## ZnZr<sub>2</sub>Mg<sub>2</sub> (I4/mmm, no. 139), (001) surface, 10.3 Å slab
HSE06 results
remark: doubtful: it includes the strain energy of another functional's geometry
surface energy σ: 0.67 J/m2

## Pd2Au3Sn2 (C2/m), (010) surface, 3.5 Å film
PET-OMat-S (machine-learned potential) results
surface energy σ: 0.77 J/m2

## InIrO<sub>4</sub> (I4<sub>1</sub>md, no. 109), (110) surface, 4.6 Å slab
PBEsol results
surface energy σ: 1.21 J/m2

## RbFrO<sub>4</sub> (C2/m, no. 12), (010) surface, 4.3 Å slab
r²SCAN+D3(BJ)-ATM results
surface energy σ: 0.31 J/m2

## Pd<sub>5</sub>Fe<sub>4</sub> (I4/mmm, no. 139), (100) surface, 8.0 Å slab
HSE06 results
remark: doubtful: it includes the strain energy of another functional's geometry
surface energy σ: 1.61 J/m2

## inverse Heusler CoFe<sub>2</sub>Si, (110) surface, 3.9 Å slab
r²SCAN+rVV10 results
surface energy σ: 2.54 J/m2

## LaMgNO (Pca2<sub>1</sub>, no. 29), (100) surface, 14.2 Å slab
SevenNet-l3i5 (machine-learned potential) results
surface energy σ: 0.81 J/m2

## Mg2ZnO3 (P4/nmm), (100) surface, 9.0 Å film
r2SCAN results
surface energy σ: 2.22 J/m2

## Cd2HgSe2Te (Cm), (010) surface, 6.6 Å film
PBEsol results
surface energy σ: 0.28 J/m2

## Ga<sub>3</sub>FeMg<sub>2</sub> (Cmcm, no. 63), (110) surface, 9.0 Å slab
HSE06 results
remark: doubtful: it includes the strain energy of another functional's geometry
surface energy σ: 0.72 J/m2

## KSnBr3 (Cmcm), (100) surface, 4.3 Å film
LDA results
remark: doubtful: it includes the strain energy of another functional's geometry
surface energy σ: 0.21 J/m2

## In<sub>4</sub>AuRh (P4/mmm, no. 123), (101) surface, 7.4 Å slab
SevenNet-0 (machine-learned potential) results
surface energy σ: 0.50 J/m2

## Ni2DySi2 (I4/mmm, no. 139), (100) surface, 5.9 Å thick film
PBEsol results
surface energy σ: 1.93 J/m2

## RhNb<sub>2</sub> (I4/mcm, no. 140), (101) surface, 8.0 Å slab
HISS results
remark: doubtful: it includes the strain energy of another functional's geometry
surface energy σ: 2.70 J/m2

## Zn<sub>2</sub>HgTe<sub>3</sub> (Cc, no. 9), (010) surface, 13.2 Å slab
HSEsol results
remark: doubtful: it includes the strain energy of another functional's geometry
surface energy σ: 0.26 J/m2

## LuCuAl (P-62m), (10-10) surface, 18.1 Å film
PET-MAD-S 1.6 (machine-learned potential) results
surface energy σ: 1.74 J/m2

## GaIr<sub>2</sub>Ti<sub>8</sub> (C2/m, no. 12), (110) surface, 8.2 Å slab
LDA results
remark: doubtful: it includes the strain energy of another functional's geometry
surface energy σ: 2.25 J/m2

## NbZrO<sub>4</sub> (I4<sub>1</sub>md, no. 109), (110) surface, 7.2 Å slab
r2SCAN results
surface energy σ: 1.13 J/m2

## Zr4TiC5 (I4/mmm), (110) surface, 4.6 Å film
r2SCAN results
surface energy σ: 1.69 J/m2

## Co<sub>4</sub>Fe (R-3m, no. 166), (0001) surface, 12.0 Å slab
r2SCAN results
remark: doubtful: it includes the strain energy of another functional's geometry
surface energy σ: 2.80 J/m2

## NiCoFe<sub>2</sub> (R3m, no. 160), (11-20) surface, 3.7 Å slab
PBEsol results
surface energy σ: 2.69 J/m2

## Ir<sub>5</sub>V (Cmmm, no. 65), (100) surface, 7.6 Å slab
HSE06 results
remark: doubtful: it includes the strain energy of another functional's geometry
surface energy σ: 3.57 J/m2

## Ti<sub>2</sub>Te (I4/mmm, no. 139), (110) surface, 12.3 Å slab
HSE06 results
remark: doubtful: it includes the strain energy of another functional's geometry
surface energy σ: 1.14 J/m2

## Rh<sub>2</sub>MoTi<sub>3</sub> (P4/mmm, no. 123), (110) surface, 8.8 Å slab
PBEsol results
surface energy σ: 2.33 J/m2